Computed values

Q: What does LAK give for tungsten(VI) oxide (WO₃) [Pm3̄m, cubic] (+3% biaxial strain in the (001) plane)?
A: The strain energy per atom is 47.38 meV/atom and the ⟨σ∥⟩ (tension positive) is 17.21 GPa.

Task: estimate the PET-OMat-S (machine-learned potential) result for manganese dioxide (MnO₂) [P4₂nm, tetragonal] (+3% biaxial strain in the (001) plane).
Answer: strain energy per atom 16.89 meV/atom and ⟨σ∥⟩ (tension positive) 8.592 GPa

Q: What does DFT (PBEsol) give for PbSe₂Sn [R3̄m, rhombohedral] (+2.4% uniaxial strain along [11-20])?
A: The strain energy per atom is 2.795 meV/atom and the uniaxial stress (tension positive) is 1.437 GPa.

Q: What does DFT-LDA give for B1 indium(III) nitride (-0.75% uniaxial strain along [001])?
A: The strain energy per atom is 0.516 meV/atom and the uniaxial stress (tension positive) is -1.749 GPa.

Q: What does PET-OMat-S (machine-learned potential) give for IrO₄Rh [Cmmm, orthorhombic] (+2.25% shear strain between [100] and [001])?
A: The strain energy per atom is 1.921 meV/atom and the shearing stress is 2.543 GPa.

Q: What does PET-OMat-S (machine-learned potential) give for ZrTiSiGe [Pmm2] (+3% uniaxial strain along [100])?
A: The strain energy per atom is 6.456 meV/atom and the uniaxial stress (tension positive) is 3.829 GPa.

Task: estimate the PET-OMat-S (machine-learned potential) result for Ba2ScNbO6 [P4/mmm] (-1% biaxial strain in the (001) plane).
Answer: strain energy per atom 2.814 meV/atom and ⟨σ∥⟩ (tension positive) -3.165 GPa

Task: estimate the rigid-ion Morse (force field) result for BaO₆SnSrTi [Pmmm, orthorhombic] (+2.4% biaxial strain in the (100) plane).
Answer: strain energy per atom 12.17 meV/atom and ⟨σ∥⟩ (tension positive) 5.941 GPa

Q: What does DFT (PBEsol) give for ordered MgS₀.₇₅Te₀.₂₅ [Pm, monoclinic] (+0.75% uniaxial strain along [010])?
A: The strain energy per atom is 0.189 meV/atom and the uniaxial stress (tension positive) is 0.324 GPa.

Task: estimate the SevenNet-l3i5 (machine-learned potential) result for Cl₃Cs₂I₃Tl₂ [R3m, rhombohedral] (+1% biaxial strain in the (0001) plane, other dimensions held).
Answer: strain energy per atom 0.770 meV/atom and ⟨σ∥⟩ (tension positive) 0.282 GPa

Task: estimate the PET-OMAD-S+D3(BJ) (machine-learned potential) result for Mg3Zn5O8 [Pm] (+2% uniaxial strain along [001], other dimensions held).
Answer: strain energy per atom 2.615 meV/atom and uniaxial stress (tension positive) 3.616 GPa

Q: What does DFT-LDA give for ZrCl3 [P63/mcm] (-3.6% biaxial strain in the (10-10) plane)?
A: The strain energy per atom is 15.89 meV/atom and the ⟨σ∥⟩ (tension positive) is -3.384 GPa.